Computed values

Ba2Mg6In (space group C2/m), La substituting for Ba, 1 in 8; rev-vdW-DF2 (remark: doubtful: it includes the strain energy of another functional's geometry); substitution energy E_sub 0.2 eV